Computed values

Hf2Al (100) (I4/mcm), 10.1 Å slab; r2SCAN+rVV10+SOC (remark: doubtful: it includes the strain energy of another functional's geometry); E_surf: 2.4 J m-2
ZrCoSi (100) (Pnma), 16.0 Å slab; PBEsol; E_surf: 2.6 J m-2
K2LiGaAs2 (110) (Cmce), 14.4 Å slab; optB88-vdW (remark: doubtful: it includes the strain energy of another functional's geometry); E_surf: 0.5 J m-2
CoAuIn3 (11-20) (P3m1), 4.5 Å slab; r²SCAN; E_surf: 0.9 J m-2